First-principles data

Na at the coincidence interface of Cu(111) with Ru(0001), one solute atom per 0.72 nm², matched at 13:12 surface cells, rotated by 16.1°, Ru strained by -2.7% and -2.7% | r2SCAN (remark: not checked against measurements; an idealized interface, with no sites tried inside the Ru; the conductor would break within itself first) | free-surface segregation energy from a substitutional site in bulk Cu (negative if bound) (solute on the Cu fracture surface): -2.61 eV
Zn at the Σ11 (332)[1$\bar{1}$0] symmetric tilt grain boundary of fcc Cu, A = 1.20 nm² per solute | r2SCAN (remark: not checked against measurements) | free-surface segregation energy from a substitutional site in bulk Cu (negative if bound) (solute left where the cleavage finds it): -0.25 eV